DFT results

We ran r2SCAN+rVV10 on tetragonal MoO2(100)/cubic SrTiO3(100) and found that its shortest distance across the interface is 1.79 Å and its interface dipole potential step ΔV is 1.25 eV.

When C2/m NbAs2(10-1) on Fm-3m CaTe(100) is calculated with r2SCAN+rVV10, the shortest distance across the interface is 2.91 Å and the interface dipole potential step ΔV is 0.717 eV.

When orthorhombic SrNbO3(010)/tetragonal ThOS(001) is calculated with r2SCAN+rVV10, the shortest distance across the interface is 2.59 Å and the interface dipole potential step ΔV is -2.65 eV.

When cubic Fe(110)/tetragonal CuInTe2(110) is calculated with r2SCAN+rVV10, the shortest distance across the interface is 2.49 Å and the interface dipole potential step ΔV is 0.446 eV.

When Pm-3m Ca3PN(100) on I-42d SiO2(001) is calculated with r2SCAN+rVV10, the shortest distance across the interface is 1.66 Å.

We ran r2SCAN+rVV10 on tetragonal TiGa3(001)/tetragonal MgGeP2(001) and found that its shortest distance across the interface is 2.37 Å.

We ran r2SCAN+rVV10 on Im-3m Mo(110) on Pnma LaGaO3(001) and found that its shortest distance across the interface is 2.05 Å and its interface dipole potential step ΔV is 0.874 eV.

We ran r2SCAN+rVV10 on cubic Ti3AlC(110)/orthorhombic RuAs2(010) and found that its shortest distance across the interface is 2.39 Å and its interface dipole potential step ΔV is -1.34 eV.

When Pnnm RuP2(010) on P41212 SiO2(101) is calculated with r2SCAN+rVV10, the shortest distance across the interface is 1.64 Å and the interface dipole potential step ΔV is -1.42 eV.

When Fd-3m LiZn(100) on P42/mnm TiO2(100) is calculated with r2SCAN+rVV10, the shortest distance across the interface is 1.79 Å and the interface dipole potential step ΔV is -2.09 eV.

We ran r2SCAN+rVV10 on tetragonal Cr5B3(001)/cubic Co2FeAl(100) and found that its shortest distance across the interface is 2.38 Å and its contact potential difference V_CPD is 0.253 eV.

When P63/mmc Ti3Al(0001) on P-3m1 Ho2O2Se(0001), fit 2 is calculated with r2SCAN+rVV10, the shortest distance across the interface is 1.98 Å and the interface dipole potential step ΔV is 1.91 eV.